Simulation summary

| compound | space group | method | remark | formation energy referenced to the Fm-3m phases of K2NaCuF6 and Rb2NaCuF6 [meV per atom] |
|---|---|---|---|---|
| Cu1 F6 K1 Na1 Rb1 | F-43m | hybrid DFT (HSE06) | doubtful: it includes the strain energy of another functional's geometry | 1.598 |